Compound & Case & Functional & Remark & N 1s XPS peak shift on the binding-energy scale, referenced to the N site bonded to 2 C and Zr in the gas-phase ZrCp(NMe2)3 precursor [eV] \\
\hline
a-SiO$_2$ with CH$_3$ bonded to surface Si at 4.1 groups/nm² & N atom (in a molecule with no bond to the surface; bonded to 2 C and Zr; one of 3 alike) of intact adsorbed ZrCp(NMe2)3, coverage 0.69 per nm² & HSE06 ΔSCF on r2SCAN+rVV10 geometries & not checked against measurements; one small patch, and a learned potential made the glass & -0.53 \\